## MoSi2-type Au₂Al
HSE06 results
remark: doubtful: it includes the strain energy of another functional's geometry
formation energy: -0.33 eV per atom
expt.: Au2Al (γ): formation enthalpy -104.7 kJ/mol

## HfTa₅C₆ in #164, substitutional W on the Hf site, 1 in 4
HSE06 results
remark: doubtful
substitution energy: 2.78 eV

## W₄CoCuAl₁₀ in #123, substitutional Mo on the W site (next to 8 Al and 4 Co), 25% Mo
PBEsol+SOC results
density of states within about 0.4 eV of the Fermi energy: 0.383 states/eV per atom
net spin magnetic moment per cell: 1.579 μB
largest local magnetic moment (spin contribution): 1.277 μB
highest atom-resolved orbital moment mL in absolute value: 0.051 μB

## MgNiSi in Pnma
PBEsol results
bulk elastic modulus: 117 GPa

## SrZnOTe in #186
N12 results
remark: doubtful: it includes the strain energy of another functional's geometry
formation energy: -1.54 eV per atom

## CmAs, (001) thin film, about 12 Å thick
PBEsol+U results
calculated band gap: 0.00 eV

## Co₃Pt₂Ni₄(1 0 0) surface in #12, 11.4 Å film
HSE06 results
WF: 4.36 eV

## HfTi₂C(1 0 0) surface in #65, 6.9 Å film
PBEsol results
specific surface energy: 2.05 J/m2

## IrRhAl2 in Fm-3m
BEEF-vdW results
remark: doubtful: it includes the strain energy of another functional's geometry
formation energy: -1.02 eV per atom

## MgCdZn₄S₂Se₄ in #1
SevenNet-l3i5 (machine-learned potential) results
bulk elastic modulus: 56 GPa

## ilmenite-type ZnSnO3 in R-3, (10-11) surface, 17.5 Å film
r²SCAN results
specific surface energy: 1.88 J/m2

## Y5S6 in C2/m, neutral Y vacancy (site 2 of 3), 33-atom cell
r²SCAN results
density of states within about 0.4 eV of the Fermi energy: 0.294 states/eV per atom

## NbPd₆Zn in #123, neutral Nb on the Zn site, 32-atom cell
AM05 results
density of states within about 0.4 eV of the Fermi energy: 0.340 states/eV per atom

## Te₂SeO₇ in #31
SevenNet-l3i5+D3(BJ) (machine-learned potential) results
minimum optical phonon frequency ω_min at the Γ point (imaginary modes negative): 46.42 1/cm

## La₃Cu₄P₄O₂ in #139, neutral P monovacancy (5-fold site), 26-atom cell, from the pure elements
HSE06 results
remark: doubtful: it includes the strain energy of another functional's geometry
formation energy: 1.26 eV

## Sr₃CoPtO₆ in #167
HSE06 results
calculated HOMO-LUMO energy gap ΔEHL: 3.740 eV
largest local magnetic moment (spin contribution): 2.696 μB